DFT results

An O atom (bonded to 2 In and 1 Ga; 2.81 Å from the defect) at an O vacancy (charge +2; the missing O was bonded to 1 In and 2 Ga; nearest metals Ga at 1.9 Å, Ga at 2.0 Å, In at 2.4 Å, Ga at 3.3 Å and Ga at 3.5 Å) in amorphous InGaZnO4 of low density (4.75 g/cm³) was studied in LAK on r²SCAN geometries (remark: such values missed their lab check; a learned potential made the glass), where its ¹⁷O QCC (C_Q) equals 4.94 MHz. An O atom (bonded to 2 In and 2 Zn; 3.09 Å from the defect) at interstitial H (charge -1; as H on metal; nearest metals Zn at 1.7 Å, Zn at 1.8 Å, In at 2.7 Å, Zn at 2.7 Å and Zn at 2.9 Å) in amorphous In-Zn-O with In:Zn = 1:3 was studied in LAK on r²SCAN geometries (remark: such values missed their lab check; a learned potential made the glass; usually not the lowest form at this charge), where its ¹⁷O QCC (C_Q) equals -1.17 MHz. Within r2SCAN meta-GGA, an O atom (bonded to 2 In and 1 Ga; 2.71 Å from the defect) at an O vacancy holding two H (charge +2; as one H on metal and a hydroxyl; the missing O was bonded to 3 In; nearest metals In at 1.9 Å, In at 2.1 Å, In at 2.3 Å, In at 3.1 Å and Ga at 3.3 Å) in amorphous In-Ga-Zn oxide (In:Ga:Zn = 2:1:1) (remark: such values missed their lab check; a learned potential made the glass) is found to have a ¹⁷O QCC (C_Q) of 4.62 MHz and an EFG asymmetry parameter η of 0.72. An O atom (bonded to 3 In and 1 Ga; 2.38 Å from the defect) at interstitial H (charge -1; as H on metal; nearest metals In at 1.7 Å, In at 2.4 Å, In at 3.1 Å, Zn at 3.3 Å and Zn at 3.6 Å) in amorphous mixed oxide of indium, gallium and zinc in the atomic proportions 4:2:3 was studied in HSE06 on r²SCAN geometries (remark: such values missed their lab check; a learned potential made the glass; usually not the lowest form at this charge), where its ¹⁷O QCC (C_Q) equals -3.26 MHz. An O atom (bonded to 2 In and 1 Ga; to 1 In, 1 Ga and 1 Zn without the defect; 2.47 Å from the defect) at interstitial H (charge -1; as a hydroxyl; nearest metals In at 2.6 Å, Ga at 2.6 Å, In at 2.6 Å, Ga at 2.9 Å and Ga at 3.3 Å) in amorphous mixed oxide of indium, gallium and zinc in the atomic proportions 1:2:1 was studied in HSE06 on r²SCAN geometries (remark: such values missed their lab check; a learned potential made the glass; metals trap two of the electrons, and in HSE06 such forms are almost never as stable as charge +1; includes a lasting rearrangement of the glass), where its ¹⁷O QCC (C_Q) equals -3.60 MHz. An O atom (bonded to 2 In and 2 Zn at 1.90 to 2.25 Å) in amorphous In-Ga-Zn oxide (In:Ga:Zn = 5:1:6) (defect-free, quenched sample 4) was studied in r2SCAN meta-GGA (remark: such values missed their lab check; a learned potential made the glass), where its ¹⁷O QCC (C_Q) equals -2.60 MHz and its EFG asymmetry parameter η equals 0.66. An O atom (bonded to 2 In, 1 Ga and 1 Zn; 2.58 Å from the defect) at an O vacancy holding two H (charge 0; as two H on metals; the missing O was bonded to 1 In, 1 Ga and 2 Zn; nearest metals Zn at 2.0 Å, Zn at 2.0 Å, Ga at 2.5 Å, In at 2.8 Å and Zn at 3.1 Å) in amorphous mixed oxide of indium, gallium and zinc in the atomic proportions 2:1:2 was studied in LAK on r²SCAN geometries (remark: such values missed their lab check; a learned potential made the glass; includes a lasting rearrangement of the glass), where its ¹⁷O QCC (C_Q) equals 2.69 MHz. Within r2SCAN meta-GGA, an O atom (bonded to 1 In and 3 Ga; 2.30 Å from the defect) at interstitial H (charge -1; as H on metal; nearest metals Ga at 1.6 Å, Ga at 1.7 Å, Ga at 2.9 Å, Ga at 3.1 Å and Ga at 3.2 Å) in amorphous mixed oxide of indium, gallium and zinc in the atomic proportions 1:4:1 (remark: such values missed their lab check; a learned potential made the glass; usually not the lowest form at this charge) is found to have a ¹⁷O QCC (C_Q) of 1.59 MHz and an EFG asymmetry parameter η of 0.57. Within r2SCAN meta-GGA, an O atom (bonded to 1 Ga and 2 Zn; 2.99 Å from the defect) (the lower in coupling of 2 such) at an O vacancy holding one H (charge -1; as H on metal; the missing O was bonded to 2 Ga and 2 Zn; nearest metals Zn at 1.9 Å, Ga at 2.1 Å, Ga at 2.1 Å, Zn at 2.2 Å and Zn at 3.2 Å) in amorphous Ga-Zn oxide (Ga:Zn = 1:1) (remark: such values missed their lab check; a learned potential made the glass; metals trap two of the electrons, and in HSE06 such forms are almost never as stable as charge +1; the sign means little, as η is near 1) is found to have a ¹⁷O QCC (C_Q) of -4.76 MHz and an EFG asymmetry parameter η of 0.90. Within r2SCAN meta-GGA, an O atom (bonded to 3 In and 1 Ga; 3.85 Å from the defect) at interstitial H (charge -1; as H on metal; nearest metals In at 1.7 Å, In at 2.1 Å, In at 3.1 Å, Ga at 3.2 Å and Ga at 3.4 Å) in amorphous mixed oxide of indium, gallium and zinc in the atomic proportions 4:1:1 (remark: such values missed their lab check; a learned potential made the glass; usually not the lowest form at this charge) is found to have a ¹⁷O QCC (C_Q) of 2.54 MHz and an EFG asymmetry parameter η of 0.72. An O atom (bonded to 2 In and 1 Ga; 1.71 Å from the defect) at interstitial H (charge +1; as a hydroxyl; nearest metals In at 2.3 Å, Ga at 2.6 Å, In at 2.6 Å, In at 2.7 Å and Ga at 2.9 Å) in amorphous mixed oxide of indium, gallium and zinc in the atomic proportions 2:2:1 was studied in LAK on r²SCAN geometries (remark: such values missed their lab check; a learned potential made the glass; the sign means little, as η is near 1), where its ¹⁷O QCC (C_Q) equals -4.41 MHz. Within LAK on r²SCAN geometries, an O atom (bonded to 2 Ga and 1 Zn; to 2 Ga and 2 Zn without the defect; 3.69 Å from the defect) at an O vacancy (charge +2; the missing O was bonded to 1 In, 1 Ga and 2 Zn; nearest metals Ga at 2.0 Å, Zn at 2.1 Å, Zn at 2.6 Å, In at 2.7 Å and Zn at 3.2 Å) in amorphous mixed oxide of indium, gallium and zinc in the atomic proportions 1:1:4 (remark: such values missed their lab check; a learned potential made the glass; includes a lasting rearrangement of the glass) is found to have a ¹⁷O QCC (C_Q) of 4.60 MHz. An O atom (bonded to 1 In, 1 Ga and 1 Zn at 1.84 to 2.13 Å) in amorphous In-Ga-Zn oxide (In:Ga:Zn = 1:3:2) (defect-free, quenched sample 1) was studied in r²SCAN with semicore states (remark: such values missed their lab check; a learned potential made the glass), where its ¹⁷O QCC (C_Q) equals 3.40 MHz. An O atom (bonded to 3 Ga; 3.16 Å from the defect) at an O vacancy holding two H (charge +2; as one H on metal and a hydroxyl; the missing O was bonded to 3 Ga; nearest metals Ga at 1.8 Å, Ga at 1.8 Å, Ga at 2.6 Å, Ga at 3.1 Å and Ga at 3.5 Å) in amorphous form of Ga2O3 was studied in HSE06 on r²SCAN geometries (remark: such values missed their lab check; a learned potential made the glass), where its ¹⁷O QCC (C_Q) equals 6.97 MHz. Within LAK on r²SCAN geometries, an O atom (bonded to 3 In; 3.38 Å from the defect) at an O vacancy (charge 0; the missing O was bonded to 3 In; nearest metals In at 1.9 Å, In at 2.5 Å, In at 2.5 Å, In at 3.1 Å and In at 3.3 Å) in amorphous In-Zn-O with In:Zn = 5:1 (remark: such values missed their lab check; a learned potential made the glass; it may ionize in a larger cell) is found to have a ¹⁷O QCC (C_Q) of 7.52 MHz. An O atom (bonded to 1 In and 2 Ga; to 2 In and 2 Ga without the defect; 2.45 Å from the defect) at an O vacancy holding two H (charge +2; as one H on metal and a hydroxyl; the missing O was bonded to 1 In and 2 Ga; nearest metals In at 2.0 Å, Ga at 2.2 Å, Ga at 2.2 Å, Ga at 3.2 Å and In at 3.3 Å) in amorphous In-Ga oxide (In:Ga = 1:1) was studied in r2SCAN meta-GGA (remark: such values missed their lab check; a learned potential made the glass; the structure isn't a minimum in HSE06), where its ¹⁷O QCC (C_Q) equals 3.85 MHz and its EFG asymmetry parameter η equals 0.74. An O atom (bonded to 2 In, 1 Ga and 1 Zn; 2.49 Å from the defect) at an O vacancy holding two H (charge 0; as two H on metals; the missing O was bonded to 3 In and 1 Ga; nearest metals Ga at 1.8 Å, In at 2.3 Å, In at 2.7 Å, In at 2.7 Å and In at 3.4 Å) in amorphous In-Ga-Zn oxide (In:Ga:Zn = 3:1:1) was studied in LAK on r²SCAN geometries (remark: such values missed their lab check; a learned potential made the glass; the sign means little, as η is near 1), where its ¹⁷O QCC (C_Q) equals -1.62 MHz.